First-principles data

At the r2SCAN meta-GGA level, P2Se2O9 (Cc) (remark: signs depend on the cell's orientation) shows a piezoelectric strain coefficient (d11) of -5.0 pC/N, a piezoelectric strain coefficient (d12) of 14.0 pC/N, a piezoelectric strain coefficient (d13) of -3.3 pC/N, a piezoelectric strain coefficient (d15) of -15.7 pC/N, a piezoelectric strain coefficient (d24) of -1.9 pC/N and a piezoelectric strain coefficient (d26) of -7.6 pC/N.

According to r2SCAN+U and HSE06, Al9CrO12(BO3)2 (P1) (remark: signs depend on the cell's orientation) has a piezoelectric strain coefficient (d31) of 0.2 pC/N, a piezoelectric strain coefficient (d32) of 0.1 pC/N, a piezoelectric strain coefficient (d33) of -0.3 pC/N, a piezoelectric strain coefficient (d34) of 1.2 pC/N, a piezoelectric strain coefficient (d35) of 0.4 pC/N and a piezoelectric strain coefficient (d36) of 0.0 pC/N.

At the r2SCAN+U and HSE06 level, åkermanite-type Ba2CoGe2O7 (remark: signs depend on the cell's orientation) shows a piezoelectric strain coefficient (d14) of 4.4 pC/N and a piezoelectric strain coefficient (d36) of -0.9 pC/N.

According to r2SCAN+U and PBEsol+U, Cu2MnO7Sr2Y (#46) (remark: signs depend on the cell's orientation) has a piezoelectric strain coefficient (d15) of -2.3 pC/N, a piezoelectric strain coefficient (d24) of -1.6 pC/N, a piezoelectric strain coefficient (d31) of -2.5 pC/N, a piezoelectric strain coefficient (d32) of 0.9 pC/N and a piezoelectric strain coefficient (d33) of 0.5 pC/N.

According to r2SCAN meta-GGA, CoGaMnTa (#216) (remark: signs depend on the cell's orientation) has a piezoelectric strain coefficient (d14) of -3.6 pC/N.

According to r2SCAN+rVV10 and r2SCAN, ZrTiS6 (Pm) (remark: signs depend on the cell's orientation) has a piezoelectric strain coefficient (d31) of -0.4 pC/N, a piezoelectric strain coefficient (d32) of 0.0 pC/N, a piezoelectric strain coefficient (d33) of 1.6 pC/N and a piezoelectric strain coefficient (d35) of -0.1 pC/N.

At the r2SCAN+rVV10 and r2SCAN level, LiTlHPO3 (C2) (remark: signs depend on the cell's orientation) shows a piezoelectric strain coefficient (d34) of -6.1 pC/N and a piezoelectric strain coefficient (d36) of -0.4 pC/N.

According to r2SCAN meta-GGA, ordered GaSb0.5P0.5 (#122) (remark: signs depend on the cell's orientation) has a piezoelectric strain coefficient (d14) of 4.0 pC/N and a piezoelectric strain coefficient (d36) of 4.2 pC/N.

At the r2SCAN+U and HSE06 level, Cr3B7O13Cl (F-43c) (remark: signs depend on the cell's orientation) shows a piezoelectric strain coefficient (d14) of 11.9 pC/N.

According to r2SCAN meta-GGA, ABW-type AlO4RbSi (remark: signs depend on the cell's orientation) has a piezoelectric strain coefficient (d15) of 11.0 pC/N, a piezoelectric strain coefficient (d24) of 4.2 pC/N, a piezoelectric strain coefficient (d31) of 2.8 pC/N, a piezoelectric strain coefficient (d32) of 0.2 pC/N and a piezoelectric strain coefficient (d33) of -4.0 pC/N.

According to r2SCAN meta-GGA, ordered Mg0.25Zn0.75S (#215) (remark: signs depend on the cell's orientation) has a piezoelectric strain coefficient (d14) of 4.2 pC/N.

At the r2SCAN+U and HSE06 level, FeMn2NbO6 (#146) (remark: signs depend on the cell's orientation) shows a piezoelectric strain coefficient (d11) of -1.2 pC/N, a piezoelectric strain coefficient (d14) of 4.3 pC/N, a piezoelectric strain coefficient (d15) of 27.3 pC/N, a piezoelectric strain coefficient (d22) of 7.5 pC/N, a piezoelectric strain coefficient (d31) of -1.0 pC/N and a piezoelectric strain coefficient (d33) of 13.0 pC/N.

At the r2SCAN meta-GGA level, ordered BaHf0.75Ti0.25O3 (#38) (remark: signs depend on the cell's orientation) shows a piezoelectric strain coefficient (d15) of 3.3 pC/N, a piezoelectric strain coefficient (d24) of 7.9 pC/N, a piezoelectric strain coefficient (d31) of -1.8 pC/N, a piezoelectric strain coefficient (d32) of 1.4 pC/N and a piezoelectric strain coefficient (d33) of 3.7 pC/N.

According to r2SCAN meta-GGA, hilgardite-1A (Ca2B5O9Cl·H2O) (P1) (remark: signs depend on the cell's orientation) has a piezoelectric strain coefficient (d11) of -1.6 pC/N, a piezoelectric strain coefficient (d12) of 0.3 pC/N, a piezoelectric strain coefficient (d13) of 1.3 pC/N, a piezoelectric strain coefficient (d14) of 1.7 pC/N, a piezoelectric strain coefficient (d15) of -1.2 pC/N and a piezoelectric strain coefficient (d16) of -3.3 pC/N.

At the r2SCAN meta-GGA level, Nb3O7F (Cm) (remark: signs depend on the cell's orientation) shows a piezoelectric strain coefficient (d11) of 0.1 pC/N, a piezoelectric strain coefficient (d12) of -0.1 pC/N, a piezoelectric strain coefficient (d13) of 0.1 pC/N, a piezoelectric strain coefficient (d15) of 0.8 pC/N, a piezoelectric strain coefficient (d24) of 0.7 pC/N and a piezoelectric strain coefficient (d26) of 0.5 pC/N.

According to r2SCAN meta-GGA, AlMgRhTi (#216) (remark: signs depend on the cell's orientation) has a piezoelectric strain coefficient (d14) of -2.6 pC/N.

At the r2SCAN+rVV10 and r2SCAN level, SrCl2·6H2O (P321) (remark: signs depend on the cell's orientation) shows a piezoelectric strain coefficient (d11) of -0.4 pC/N and a piezoelectric strain coefficient (d14) of 1.6 pC/N.

At the r2SCAN meta-GGA level, ordered Ba0.5Ca0.5CO3 (#150) (remark: signs depend on the cell's orientation) shows a piezoelectric strain coefficient (d11) of -0.4 pC/N and a piezoelectric strain coefficient (d14) of 0.0 pC/N.

According to r2SCAN+rVV10 and r2SCAN, AsS2 (#5) (remark: signs depend on the cell's orientation) has a piezoelectric strain coefficient (d14) of 14.2 pC/N, a piezoelectric strain coefficient (d16) of 10.5 pC/N, a piezoelectric strain coefficient (d21) of -8.1 pC/N, a piezoelectric strain coefficient (d22) of 44.1 pC/N, a piezoelectric strain coefficient (d23) of -2.3 pC/N and a piezoelectric strain coefficient (d25) of 12.4 pC/N.

At the r2SCAN and HSE06 level, Cs4Cu3F10 (C2) (remark: signs depend on the cell's orientation) shows a piezoelectric strain coefficient (d34) of -0.9 pC/N and a piezoelectric strain coefficient (d36) of 4.7 pC/N.

According to r2SCAN meta-GGA, Ca2O9Rb2Si3 (#7) (remark: signs depend on the cell's orientation) has a piezoelectric strain coefficient (d31) of 1.9 pC/N, a piezoelectric strain coefficient (d32) of -2.8 pC/N, a piezoelectric strain coefficient (d33) of 0.6 pC/N and a piezoelectric strain coefficient (d35) of -3.6 pC/N.

At the r2SCAN+U and HSE06 level, FeNa4O3 (#9) (remark: signs depend on the cell's orientation) shows a piezoelectric strain coefficient (d31) of -0.6 pC/N, a piezoelectric strain coefficient (d32) of 0.7 pC/N, a piezoelectric strain coefficient (d33) of 2.4 pC/N and a piezoelectric strain coefficient (d35) of -5.4 pC/N.

At the r2SCAN+U level, AsCoO4 (#109) (remark: signs depend on the cell's orientation) shows a piezoelectric strain coefficient (d15) of -2.2 pC/N, a piezoelectric strain coefficient (d31) of 0.1 pC/N and a piezoelectric strain coefficient (d33) of -0.1 pC/N.

According to r2SCAN meta-GGA, YBiO2S (P3m1) (remark: signs depend on the cell's orientation) has a piezoelectric strain coefficient (d15) of -15.2 pC/N, a piezoelectric strain coefficient (d22) of 3.4 pC/N, a piezoelectric strain coefficient (d31) of -4.5 pC/N and a piezoelectric strain coefficient (d33) of 3.7 pC/N.